Calculated properties

Within HSE, BaPbZr2O6 [P4/mmm, tetragonal] is found to have a computed energy gap of 4.63 eV.
Within GW (G0W0 from PBE), SrMgSe2 [P4/mmm] is found to have a computed energy gap of 1.67 eV.
Pb3ZrTi2O9 [Pm] (+3.6% biaxial strain in the (001) plane) was studied in mBJ, where its computed energy gap equals 2.77 eV.
NaLiGa2Te4 [P-42c, tetragonal] was studied in PW91, where its computed energy gap equals 0.93 eV.
TiTaCo6 [P4/mmm, tetragonal] (+1.2% uniaxial strain along [100]) was studied in GGA-PBEsol, where its computed energy gap equals 0.00 eV.
Within GFN1-xTB (tight binding), a two-dimensional crystal of tungsten diselenide (+2% biaxial strain in its plane) is found to have a computed energy gap of 1.75 eV.
Within r²SCAN, BaMoO3 [Pm-3m, cubic] (on the lattice of BaBiO3) is found to have a computed energy gap of 0.00 eV.
ZrTi3Mo4Si8 [C2, monoclinic] was studied in r²SCAN, where its computed energy gap equals 0.00 eV.